Computed values

We ran HSE06 on a (0001)-oriented hexagonal LaCl3 surface (6.5 Å thick film) and found that its valence band maximum below the vacuum level is 7.67 eV. When a (100)-oriented CuLaOSe surface [P4/nmm] (4.0 Å thick film) is calculated with vdW-DF-C09, the valence band maximum below the vacuum level is 4.35 eV.